When PbCdSeTe (space group No. 160) is calculated with PET-OMat-S (machine-learned potential), the lowest optical phonon at the zone centre (negative if imaginary) is 43.61 cm⁻¹. When Ga2AlSb3 (space group No. 44) is calculated with PBE, the longest distance from Al to its first shell of neighbours is 2.698 Å. When a sheet of ordered In0.5Ga0.5S (same cell size and shape as InGaSe2) is calculated with LDA, the mean electron mass is 0.20 m_e. When ordered Si0.5Sn0.5 (space group No. 160) is calculated with rVV10 (remark: doubtful), the density of states within about 0.2 eV of the Fermi level is 0.107 states/eV per atom. We ran MACE-MPA-0 (machine-learned potential) on BaZrS3 (space group P63/mmc) and found that its lowest optical phonon at the zone centre (negative if imaginary) is -68.85 cm⁻¹. We ran PBE on B2 CoGa (-3.6% [110] uniaxial strain, lateral dimensions fixed) and found that its theoretical band gap is 0.00 eV. We ran HSE06@PBE on In2GaAlO6 (space group No. 187) (under biaxial strain of -2% in the (11-20) plane) and found that its theoretical band gap is 3.59 eV. We ran PBE+D3(BJ) on NbMoS3Se (space group No. 156) and found that its volume is 18.5 Å³/atom.